Computed values

Compound	Space group	Case	Functional	Remark	Result	expt.
K3Li2Bi4 intermetallic	I4/mmm, tetragonal	-	r2SCAN+rVV10	-	enthalpy of formation -0.47 eV/atom	-
NiPt2Zn intermetallic	P4/mmm, tetragonal	-	DFT (r2SCAN)	-	theoretical density 15.67 g/cm3; energy above the convex hull of competing phases 18 meV atom⁻¹; cohesive energy of the solid 4.74 eV/atom; DOS at E_F 0.54 per eV per atom	-
AlB2	P6/mmm	-	PBEsol, fully quasi-harmonic	-	direction-averaged CLTE (PBEsol, full QHA, T = 300 K) 10.1 10⁻⁶/K	-
YTeI	Pmmn	-	r2SCAN+rVV10	-	static dielectric constant ε_0 11.5	-
TaMoS4	P3m1	-	DFT (r2SCAN)	-	photon-energy span of the optically clear window above the lowest-lying plasmon mode 0.00 eV; width of the hyperbolic energy window 0.50 eV; chroma √(a*² + b*²) 13; lightness in CIE L*a*b* colour space 63; colour coordinate a* 2; CIELAB b* -13	-
mercuric fluoride (HgF2)	Pnma, orthorhombic	-	hybrid DFT (HSE06)	-	computed smallest direct gap 2.68 eV	-
MoKAsO6	Ima2, orthorhombic	non-spin-polarized	DFT (r2SCAN)	-	enthalpy of formation -1.85 eV/atom	-
Be2ZnI4Br2	Ibam, orthorhombic	-	DFT (r2SCAN)	-	electron effective mass 1.56 mₑ	-
NaGeBr3	R3c, rhombohedral	-	DFT-PBEsol	-	magnetic moment per atom 0.00 μB/atom	-
Tb2Pd2In intermetallic	P4/mbm, tetragonal	-	PBEsol, at 300 K with vibrations	-	vibrationally corrected PBEsol equilibrium volume at 300 K 21.63 Å³ per atom	-
UCo	I213	-	DFT (r2SCAN)	-	theoretical density 16.09 g/cm3; cohesive energy of the solid 5.22 eV/atom; DOS at E_F 0.837 per eV per atom	density = 15.37 g/cm³ (body-centered cubic)
CrMoO6	C2	-	r2SCAN+rVV10	-	magnetic moment per atom 0.00 μB/atom	-
calcium zinc oxysulfide (CaZnOS)	P63mc, hexagonal	-	DFT (r2SCAN)	-	enthalpy of formation -2.10 eV/atom	-
potassium yttrium sulfide KY2S3	P-3m1, trigonal	-	r2SCAN+rVV10	-	magnetic moment per atom 0.00 μB/atom	-
manganese tribromide (MnBr3)	R-3c, rhombohedral	-	r2SCAN+U+rVV10	-	maximum local moment m_max 4.17 μ_B; spontaneous magnetization 0.45 T; absolute value of the spin polarization at E_F 100 %; E(lowest non-FM order) − E(FM) 41 meV per magnetic atom	-
defect chalcopyrite cadmium indium telluride	I-4, tetragonal	-	r2SCAN+rVV10, averaged at 300 K	-	direction-averaged hole mass 0.53 mₑ	-
ZrAu2Zn intermetallic	P4/mmm, tetragonal	-	anisotropic Eliashberg theory in PBEsol	-	superconducting critical temperature T_c (anisotropic Migdal–Eliashberg) 0.9 K	-
praseodymium silver bromide PrAgBr4	P3, trigonal	-	r2SCAN+rVV10	4f levels left out	computed band gap E_g 3.25 eV	-
sodium barium rhodium arsenide NaBaRh4As4	Cmmm, orthorhombic	-	r2SCAN+rVV10	-	magnetic moment per atom 0.00 μB/atom	-
PbBaGeI4	P2/m, monoclinic	-	r2SCAN+rVV10	-	cell volume per atom 46.6 Å³ per atom	-
CdSnGeS4	I-4	-	a fit to the RPA's screening (on r2SCAN's bands)	-	screening wave vector 1.23 Å⁻¹	-
radium yttrium protactinium oxide Ra2YPaO6	Fm-3m, cubic	-	r2SCAN, of the electrons alone, at long wavelengths	-	index of refraction (n) 2.020; double refraction 0.000	-
TiHCl	Pmmn, orthorhombic	-	rev-vdW-DF2	-	enthalpy of formation -0.94 eV/atom	-
MgNaKGeO4	Pc, monoclinic	-	DFT (r2SCAN)	-	magnetic moment per atom 0.00 μB/atom	-
tungsten manganese phosphide WMn2P12	C2/c, monoclinic	-	DFT (r2SCAN)	-	cell volume per atom 14.4 Å³ per atom	-
ilmenite-type zinc metatitanate	-	temperature: 300, grain: 20	Boltzmann equation in PET-MAD, on a structure that the potential relaxed and DFT didn't	-	directionally averaged lattice contribution to the thermal conductivity at 300 K (MLFF + BTE) 5.90 W m⁻¹ K⁻¹; maximum directional lattice thermal conductivity κ_lat at T = 300 K (BTE with MLIP force constants) 6.07 W m⁻¹ K⁻¹; lowest directional lattice thermal conductivity at 300 K from the Boltzmann transport equation with a machine-learning interatomic potential 5.58 W m⁻¹ K⁻¹; ratio of maximum to minimum directional lattice thermal conductivity at 300 K from the Boltzmann transport equation with a machine learning interatomic potential 1.09; mean lattice contribution to the thermal conductivity at 300 K with all elements monoisotopic (Boltzmann equation, machine-learnt potential) 5.96 W m⁻¹ K⁻¹; avg. phonon linewidth/frequency (300 K, BTE, ML potential) 3.3 %	-
Ba2PbO3	P-1	-	r2SCAN+rVV10	-	enthalpy of formation -2.34 eV/atom	-
RbK4Bi2 intermetallic	R-3m, rhombohedral	-	r2SCAN+rVV10	-	highest pure quadrupole resonance frequency of bismuth-209 175.91 MHz	-
molybdenum trisulfide (MoS3)	P-1, triclinic	-	hybrid DFT (HSE06)	-	computed smallest direct gap 1.62 eV	-
K2NiF4-type strontium orthotitanate	-	-	DFT (r2SCAN)	-	computed E_P at the smallest direct gap 0.00 eV	-
RhHg2 intermetallic	P4/mmm, tetragonal	-	r2SCAN+rVV10	-	enthalpy of formation -0.05 eV/atom	formation enthalpy = -13.6 kcal/mol (vapour pressure)
barium palladium phosphide BaPd2P2	I4/mmm, tetragonal	-	r2SCAN+rVV10, from the optical spectrum	-	Drude plasma frequency 4.74 eV	-